DLPNO-CCSD(T)/CBS//B3LYP-D4 plus ωB97M-V/SMD solvation predicts that the transformation of H$_3$PO$_4$ + SiF$_2$(OH)(OSiF$_3$) into SiF$_3$(OP(O)(OH)$_2$) + SiF$_2$(OH)$_2$ with H2O as the solvent (pure water as a continuum only, non-dissociated solutes at 1 mol/L) (remark: checked against only a few measurements) has a reaction free energy at 25 °C of 15.2 kJ/mol. r2SCAN predicts that a Ga atom (neighbours O at 1.83, 1.86 and 1.89 Å; H at 1.54 Å; nearest metal Ga at 3.06 Å; 1.54 Å from the defect) at interstitial H (charge -1; as H on metal; nearest metals Ga at 1.5 Å and In at 3.3 Å) in low-density non-crystalline InGaZnO$_4$ (mass density 4.75 g/cm³) (remark: such values missed their lab check; a learned potential made the glass; usually not the lowest form at this charge) has a ⁷¹Ga NMR quadrupolar coupling parameter C_Q of -29.7 MHz and an EFG asymmetry parameter η of 0.57. r2SCAN gives Cr at the Σ7 (21-30)[0001] symmetric tilt grain boundary in hcp Ru (one solute atom per 0.61 nm²) (remark: only its sign was checked against measurements; the host has moments that may be an artifact) a change in Griffith work of interfacial separation per solute atom (Rice-Wang, negative if embrittling), solute kept at the site where cleavage finds it of -0.14 eV and a ΔW$_{sep}$ per unit area, no solute redistribution after cleavage of -0.04 J m-2. r²SCAN+rVV10 predicts that SiMe4 adsorbed on fluorinated α-Al2O3(0001), with 15.3 bridging F per nm² (coverage 0.73 per nm², intact) (remark: not checked against measurements) has an adsorption energy, defined as E(adsorbate/surface) − E(surface) − E(free adsorbate) of -0.28 eV. HSE06 predicts that B on O's site in alpha-quartz SiO2 (space group P3221) (remark: this charge state isn't settled) has a nearest-neighbor B-Si distance (charge state -1) of 1.86 Å, a displacement of B from the lattice site in charge state -1 of 0.39 Å, a nearest-neighbor B-Si distance (charge state -2) of 1.88 Å and a displacement of B from the lattice site in charge state -2 of 0.51 Å. r2SCAN predicts that a Ga atom (bonded to 4 O; 3.73 Å from the defect) at an O vacancy holding one H (charge -1; as H on metal; the missing O was bonded to 2 Ga and 2 Zn; nearest metals Ga at 1.5 Å, Ga at 1.6 Å, Zn at 1.9 Å, Zn at 2.4 Å and Zn at 2.9 Å) in gallium zinc oxide (amorphous, 1 Ga per 1 Zn) (remark: such values missed their lab check; a learned potential made the glass; metals trap two of the electrons, and in HSE06 such forms are almost never as stable as charge +1) has a ⁷¹Ga NMR quadrupolar coupling parameter C_Q of 22.3 MHz and an EFG asymmetry parameter η of 0.19. PBEsol + transition-state theory with r²SCAN vibrations predicts that ZrAl (space group Cmcm) (0.2 atomic percent excess zirconium) (remark: the same calculation in r2SCAN missed its lab check on diffusion in compounds; a lower path may exist) has a local Arrhenius slope at 300 °C, as an activation energy, of the net-transport (not tracer) diffusivity of Al in the b direction of 3.27 eV, a log₁₀ of the b-axis Al diffusivity for net mass transport (not the tracer diffusivity) in cm²/s at 100 °C of -47.7, a log₁₀ of the b-axis Al diffusivity for net mass transport (not the tracer diffusivity) in cm²/s at 300 °C of -32.3 and a log₁₀ of the b-axis Al diffusivity for net mass transport (not the tracer diffusivity) in cm²/s at 400 °C of -28.0. r²SCAN+rVV10 predicts that the reaction Si-H + H2O → Si-OH + H2 of one molecule with one Si-H bond in hydrogenated amorphous silicon carbonitride (SiCN:H) with 21% H (modelled as Si46N32C26H28) (at one 1.49 Å bond picked as typical, with the attacked Si bonded to 1 H, 1 N and 2 C, and the leaving H to 1 Si, in the product) (remark: the glass is a bond-switching model; other bonds change too) has a Si–O_mol distance at the attacked Si of 1.73 Å. HSE06 (partly with r²SCAN force constants) + T-matrix and Boltzmann transport gives the $\mathrm{B_{Al}}$ defect in zinc-blende AlP (charge q = 0, n$_{def}$ = 1×10²⁰ cm⁻³) (remark: the same calculation in r2SCAN missed its lab check) an average phonon-defect scattering rate at 1 THz of 0.057 ns⁻¹, an average phonon-defect scattering rate at 1.5 THz of 0.33 ns⁻¹, an average phonon-defect scattering rate at 2 THz of 1.3 ns⁻¹, an average phonon-defect scattering rate at 3 THz of 11 ns⁻¹, an average phonon-defect scattering rate at 4 THz of 48 ns⁻¹ and an average phonon-defect scattering rate at 6 THz of 110 ns⁻¹. r²SCAN ΔSCF on r²SCAN+rVV10 geometries gives a C atom (in C6H13S; bonded to 2 H and 2 C; one of 4 alike) of reacted HexSH (split into C6H13S (on Zr) and H (on O)) on OH-terminated m-ZrO$_2$(-111) (4.5 bridging OH nm⁻²) (θ = 0.75 nm⁻²) (remark: its lab check passed, but had no case like this; other products may be lower) a C 1s core-level binding energy (CLBE, from the surface's pre-adsorption vacuum level, aligned to one measured peak) of 289.22 eV. rev-vdW-DF2 gives the transition state for diffusion of H into the Rh(110) surface (1.6 H atoms/nm², between its most stable site on the surface and that up to 2.15 Å deep) a perpendicular height of hydrogen measured from the outermost atoms of the clean surface of -0.59 Å, a closest hydrogen–rhodium contact distance of 1.70 Å and a partial charge on H from Bader analysis of -0.10 e. r²SCAN+rVV10 gives Hf$_{0.5}$Zr$_{0.5}$O$_2$ (polar orthorhombic Pca2₁) doped with Lu on 12.5% of the cation sublattice and charge-balanced by vacancies on 3.12% of O sites (fully relaxed (zero stress), one Hf$_{14}$Zr$_{14}$Lu$_4$O$_{62}$ SQS realization, single ferroelectric domain, Voigt axes 1 ∥ long lattice vector and 3 ∥ P counted from fluorite) (remark: functionals disagree widely) a piezoelectric tensor component e33 at fixed internal coordinates of 0.51 C/m² and an ionic contribution to the piezoelectric coefficient e33 of -1.15 C/m². r2SCAN gives a nearest-neighbor $\mathrm{B_{Al}}$–$\mathrm{B_{Al}}$ pair in AlN (lowest-energy configuration for each charge state) (remark: not checked against measurements) a ΔV$_{rel}$ (q = +1, E$_F$ = E$_V$) of -14.4 Å³, a defect relaxation volume in charge state +1 at E$_F$ = E$_{CBM}$ of -7.7 Å³, a gradient of formation energy against tensile biaxial strain, (001) plane, charge +1, p-type limit (E$_F$ at VBM) of 348 meV/%, a minimum ∂E$_{form}$/∂ε over orientations, uniaxial tension along [100] with lateral relaxation, charge state +1, Fermi level at E$_v$ of 72 meV/% and a strain coefficient of the formation energy (tension positive) for uniaxial loading along [100] with free lateral relaxation, most positive over orientations, charge +1, Fermi level at E$_V$ of 189 meV/%. r²SCAN-D4//ωB97X-D3(BJ) gives the gas-phase electron-impact ion-pair formation B$_2$(OH)$_4$ + e⁻ → B(OH)$_2$⁺ + B(OH)$_2$⁻ + e⁻ (parent molecule: tetrahydroxydiboron) (remark: not checked against measurements) an E$_{th}$ (thermochemical, 0 K) of 10.66 eV. PBEsol on HSE06 geometries predicts that a nearest-neighbor $\mathrm{V_{N}}$–$\mathrm{O_{N}}$ pair in beta-Si$_3$N$_4$ (charge -1, spin 1/2, on the N site with 3 Si at a mean 1.73 Å and the N site with 3 Si at a mean 1.74 Å, about Cs symmetry, nucleus: Si with 2 N at 1.90 to 1.91 Å and 2 Si at 2.33 Å, with the most spin) (remark: the isotropic part lacks core polarization) has an isotropic part of the ²⁹Si hyperfine tensor of -218 MHz and an anisotropic part b of the silicon-29 hyperfine interaction (where A∥ = a + 2b) of -66.0 MHz. rev-vdW-DF2 gives the band of the Si-H stretch of SiH bonded to three Si (one mode per cell) at the reacting site before the step BH3(g) + H* → BH2* + H2(g) (at a surface Ge atom next to Si) on Si(001)(2×1)-H (lateral cell size 2.4 nm²) (remark: not checked against measurements) an infrared intensity per cell for polarization perpendicular to the surface of 17 km/mol.